Computed values

monoclinic ordered Hf₀.₅Ti₀.₅S₂(100) surface in P2₁, 11.6 Å film
functional: HSE12
calculated band gap: 1.59 eV

tetragonal CaRhSi(100) surface in P4/nmm, 4.1 Å film
functional: HISS
calculated band gap: 0.00 eV

hexagonal CoIn(101̄1) surface in P6/mmm, 10.4 Å film
functional: DFT (PBEsol)
calculated band gap: 0.00 eV

pyrite-type GeN₂(001) surface, 7.0 Å film
functional: hybrid DFT (HSE06)
calculated band gap: 2.18 eV